{"compound": "SnO2 (P42/mnm) with a substitutional niobium concentration of 1.7×10²¹ cm⁻³ (6.25% of the tin positions)", "system": "regularly spaced neutral dopants, constrained to the pristine r2SCAN cell, no SO coupling", "method": "TASK on r2SCAN geometries", "remark": "not checked against measurements; dopant states pin the Fermi level, so the carrier count is an estimate", "doping-induced valence band edge shift (aligned at the host cores) [eV]": -0.003, "fraction of spectral weight preserved at the valence band edge [%]": 100, "Nb-projected weight of the valence-band edge [%]": 0.0, "valence band edge spin splitting (minority minus majority) [eV]": -0.011, "ΔE_C on doping (host-core aligned) [eV]": 0.219, "unfolded weight at the conduction band edge E_c [%]": 80}
{"compound": "NiAs-type PtBi", "system": "r2SCAN-optimized geometry", "method": "HSE06 + Boltzmann transport with a constant mean free path", "remark": "not checked against measurements", "three-axis-averaged transverse orbital Δρ/ρ(0) at Bℓ = 100 T nm (ℓ the mean free path) [%]": 1.2, "three-axis-averaged transverse orbital Δρ/ρ(0) at Bℓ = 1000 T nm (ℓ the mean free path) [%]": 28, "orbital LMR at B × MFP = 100 T nm (mean of three axes) [%]": 0.59, "orbital LMR at B × MFP = 1000 T nm (mean of three axes) [%]": 13}
{"compound": "gas-phase reaction AlEt2 → AlEt + Et", "method": "a collision-limit estimate on ωB97M(2)//PBE0-D3(BJ)", "remark": "not checked against measurements", "log10 of the upper-bound first-order rate constant (s⁻¹) in the high-pressure limit at 200 °C": 1.3, "log10 of the upper-bound first-order rate constant (s⁻¹) in the high-pressure limit at 300 °C": 4.5, "log10 of the upper-bound first-order rate constant (s⁻¹) in the high-pressure limit at 400 °C": 6.7}
{"compound": "4H-SiC", "space_group": "P6_3mc", "system": "Sr at the Si position, 4H structure, k site of the Si sublattice, defect charge -2, 1e20 defects per cm³, phonon-carrier scattering excluded, isotropic average", "method": "PBEsol (partly with r2SCAN force constants) + T-matrix and Boltzmann transport", "remark": "the same calculation in r2SCAN missed its lab check on dopants that give free carriers; the defect's scattering is probably a little low; may not be converged in the phonon mesh; from a small supercell, whose images affect the defect strongly", "lattice contribution to thermal conductivity at 300 K including boundary scattering with L_b = 20 nm [W/(m·K)]": 23.7, "lattice contribution to thermal conductivity at 300 K including boundary scattering with L_b = 100 nm [W/(m·K)]": 48.8, "lattice contribution to thermal conductivity at 300 K including boundary scattering with L_b = 1000 nm [W/(m·K)]": 75.8}
{"compound": "BH3/Co(0001) adsorption system", "method": "r2SCAN+rVV10//rev-vdW-DF2", "remark": "the same calculation in rev-vdW-DF2 missed its lab check on binding energies", "free energy of adsorption with harmonic vibrational contributions at 200 °C and 10 Pa [eV]": -1.26, "free energy of adsorption with harmonic vibrational contributions at 300 °C and 10 Pa [eV]": -1.02, "free energy of adsorption with harmonic vibrational contributions at 400 °C and 10 Pa [eV]": -0.77}
{"compound": "amorphous SiCN:H dielectric whose H atomic fraction is 39% (represented by Si36N22C28H54)", "system": "reaction Si-CH3 + H2S → Si-SH + CH4 of one molecule with one Si-CH3 bond, one representative reaction site, r(Si–C) = 1.87 Å, first shell of attacked Si: 1 H + 3 C, of leaving C: 3 H + 1 Si, at 105°, 113° and 114° from the C–Si bond", "method": "r2SCAN on r2SCAN+rVV10 geometries", "remark": "the same calculation in r2SCAN+rVV10 missed its lab check on reaction energies; the glass is a bond-switching model", "E_products − E_reactants (free molecule and empty glass as reactants, byproduct removed to the gas phase) [eV]": -0.81}
{"compound": "surface formed by adsorbing 7.1 Cl per nm² on clean NiSi(010) (Miller indices in the Pnma cell whose shortest axis is b)", "system": "reaction HCl(g) → Cl(surface) + 1/2 H2(g), surface unit cell of 1.13 nm²", "method": "r2SCAN+rVV10", "remark": "not checked against measurements; a rebuilt layer, which a real surface needn't reach; the starting surface has a lower form", "coverage-averaged reaction energy, 0 → this coverage [eV]": -1.27}
{"compound": "amorphous In-Ga-Zn oxide (In:Ga:Zn = 2:1:1)", "system": "O atom (bonded to 1 In and 2 Zn; 3.98 Å from the defect) at interstitial H (charge +1; as a hydroxyl; nearest metals In at 2.6 Å, Ga at 2.6 Å, In at 2.7 Å, Ga at 2.8 Å and In at 2.8 Å)", "method": "HSE06 on r2SCAN geometries", "remark": "such values missed their lab check; a learned potential made the glass", "¹⁷O quadrupole coupling constant (C_Q) [MHz]": 4.40}
{"compound": "bare W(110)", "system": "O atom (bonded to 3 W of the surface) of reacted N2O (split into N2 (on W) and O (on W)), coverage 0.88 per nm²", "method": "RPBE ΔSCF on r2SCAN+rVV10 geometries", "remark": "not checked against measurements; other products may be lower", "BE(O 1s) + Φ(adsorbate-free surface) − BE(O 1s, O bonded to N in N2O gas) [eV]": -6.35}
{"compound": "rhodium cluster containing 6 atoms, supported on tantalum(110)", "system": "most stable structure located, not reacted with the substrate", "method": "r2SCAN+rVV10", "remark": "this method missed its lab check", "per-atom dissociation energy of the supported cluster into isolated adatoms [eV]": -0.05, "dissociation energy for loss of one atom as an isolated adatom [eV]": -0.04, "formation energy per atom relative to the bulk metal [eV]": -0.92, "cohesive energy per atom of the adsorbed cluster, including its bonding to the surface, vs. free atoms (positive = bound) [eV]": 6.70, "energy required to break up into separate 4- and 2-atom clusters on the surface [eV]": 0.07, "energy required to break up into separate 3- and 3-atom clusters on the surface [eV]": 0.06}
{"compound": "amorphous Al2O3 surface with an OH density of 7.2 nm⁻²", "system": "reaction Mo(CO)6 → Mo(CO)5* + CO at a full inhibitor layer of butyltrihydroxysilane (bound by Si(nBu)(OH)3 + OH* → SiC4H11O3* + H2O; 3.6 per nm²), less one molecule per cell,, 1.11 nm² surface unit cell, gas-phase pressure of 10 Pa", "method": "transition-state theory on rev-vdW-DF2//r2SCAN+rVV10", "remark": "not checked against measurements; one patch of a glass that a learned potential made; the slab has a lower form; with estimated vibrations", "log10 of the first-order rate constant for reaction of the adsorbed species, in s⁻¹, at 250 °C": -11.0}
{"compound": "a-GaZnO (Ga:Zn = 1:1)", "system": "O atom (bonded to 3 Ga; 3.14 Å from the defect) at an O vacancy (charge +2; the missing O was bonded to 2 Ga and 1 Zn; nearest metals Zn at 2.7 Å, Ga at 2.7 Å, Ga at 3.1 Å, Zn at 3.7 Å and Ga at 3.8 Å)", "method": "r2SCAN", "remark": "such values missed their lab check; a learned potential made the glass", "¹⁷O quadrupole coupling constant (C_Q) [MHz]": 3.73, "asymmetry parameter η of the electric field gradient tensor": 0.48}